Formula & Space group & Case & Theory & Remark & Result \\
\hline
the gas-phase dissociative electron attachment e⁻ + Al(NCO) → Al + NCO⁻ & - & - & r²SCAN-D4//ωB97X-D3(BJ) & not checked against measurements & reaction threshold energy from thermochemistry at 0 K 1.79 eV \\
Li₂MgIn & Fm3̄m & cell and coordinates from the r²SCAN meta-GGA & r²SCAN + spin-orbit coupling & - & areal ballistic conductance for transport normal to the (001) plane 0.613 ×10¹⁵ S/m²; areal ballistic conductance for transport normal to the (110) plane 0.635 ×10¹⁵ S/m²; areal ballistic conductance for transport normal to the (111) plane 0.657 ×10¹⁵ S/m² \\
wurtzite AlN alloyed with Ca and V at 4.17% and 2.08% of the cation sites, respectively & - & 0 GPa, Al₄₅Ca₂VN₄₈ quasirandom supercell, single configuration & r²SCAN+rVV10 & not checked against measurements & lattice constant a 3.134 Å; lattice parameter c 5.000 Å \\
gas-phase dissociative electron attachment e⁻ + AsCl2(NEtMe) → AsCl2⁻ + NEtMe & - & - & PBE0-D3(BJ)//ωB97X-D3(BJ) & not checked against measurements; a ground state's spin is unsure & reaction threshold energy from thermochemistry at 0 K 0.79 eV \\
AgTe₃ & Im3̄m & cell and coordinates from the r²SCAN meta-GGA & r²SCAN + Boltzmann transport with a constant mean free path & not checked against measurements; without dispersion, so weakly bound layers or chains may lie too far apart; the lattice has imaginary phonons at 295 K in one or more functionals & transverse orbital magnetoresistance Δρ/ρ at Bλ = 100 T nm (averaged over three axes) 4.4 %; transverse orbital magnetoresistance Δρ/ρ at Bλ = 1000 T nm (averaged over three axes) 66 %; orbital magnetoresistance with field parallel to current (average of three axes, B times mean free path = 100 T nm) 1.5 %; orbital magnetoresistance with field parallel to current (average of three axes, B times mean free path = 1000 T nm) 14 % \\
sigma-5 (310)[001] symmetric tilt grain boundary in fcc Cu with Ti impurity & - & Cu substitutional site, 1.6 Å off the boundary plane, 1 solute/0.81 nm² & r²SCAN & this method missed its lab check & segregation energy from substitutional solution in bulk copper (negative when the solute is bound) -0.23 eV \\
amorphous SiO₂ surface with an OH density of 4.1 nm⁻² & - & reaction O-H* + HfCp2Cl2 → O-Hf(C5H5)2Cl* + HCl (HfCp2Cl2 = dichlorobis(cyclopentadienyl)hafnium) at a full inhibitor layer of (dimethylamino)trimethylsilane (bound by SiMe3(NMe2) + H* → SiC3H9* + C2H7N; 2.8 per nm²), 1.45 nm² supercell & rev-vdW-DF2//r²SCAN+rVV10 & not checked against measurements; a higher saddle may lie on the way; one patch of a glass that a learned potential made; the slab has a lower form & ΔE‡ relative to the separated reactants 2.78 eV; surface reaction barrier starting from the adsorbed state 3.34 eV; transition-state energy difference between the inhibited and uninhibited surfaces (inhibited − uninhibited, each at its best site) 3.07 eV \\
atomic N adsorbed on hydroxylated monoclinic HfO2(-111), with 2.3 terminal OH, 2.3 bridging OH and 2.3 H2O per nm² & - & coverage of 0.76 nm⁻² & r²SCAN+rVV10 & at best metastable, as a reacted form is lower in r2SCAN+rVV10; a bond of the surface opens & shortest N-Hf bond length between adsorbate and surface 2.18 Å; shortest N-O bond length between adsorbate and surface 1.34 Å \\